Computed values

Vanadium substituting for Al in wurtzite aluminum nitride (charge -1, spin 3/2, about C1 symmetry, nucleus: Al with 4 N at 1.85 to 1.91 Å, 3.03 Å from the atom with the most spin, mean of 2 alike) was studied in r2SCAN on HSE06 geometries (remark: the isotropic part lacks core polarization), where its ²⁷Al Fermi contact coupling A$_{iso}$ equals 5.64 MHz and its axial part b of the aluminum-27 hyperfine interaction (A∥ = A$_{iso}$ + 2b) equals 0.61 MHz. Within PBEsol on HSE06 geometries, Mn on Al's site in alpha-Al2O3 (R-3c) (charge +1, spin 3/2, about C3 symmetry, nucleus: Al with 6 O at 1.85 to 1.97 Å, 3.49 Å from the atom with the most spin, mean of 3 alike) (remark: the isotropic part lacks core polarization) is found to have a ²⁷Al Fermi contact coupling A$_{iso}$ of 1.15 MHz and an axial part b of the aluminum-27 hyperfine interaction (A∥ = A$_{iso}$ + 2b) of 0.54 MHz.